Computed values

Within r2SCAN, a Zn atom (with a share of the trapped electrons; neighbours O at 2.00, 2.08 and 2.24 Å; nearest metal Zn at 2.42 Å; 2.84 Å from the defect) at an O vacancy holding one H (charge -1; as H on metal; the missing O was bonded to 1 Ga and 2 Zn; nearest metals Ga at 1.7 Å, Zn at 2.0 Å, Zn at 2.3 Å, Zn at 2.8 Å and Ga at 3.6 Å) in Ga-Zn-O in the amorphous phase (Ga:Zn at. ratio 1:1) (remark: such values missed their lab check; a learned potential made the glass; it may ionize in a larger cell; metals trap two of the electrons) is found to have a C_Q(⁶⁷Zn) of -14.1 MHz and an electric field gradient asymmetry parameter of 0.32.